Calculated properties

Within r2SCAN+rVV10, K2O2Cl2 in P-3m1 is found to have a NN O–O separation of 1.21 Å and a first-neighbor distance r(K–Cl) of 3.08 Å.